{"compound": "LuF3", "space_group": "P-3m1", "method": "PBEsol+D3(BJ)", "cell volume per atom [Å^3/atom]": 13.6}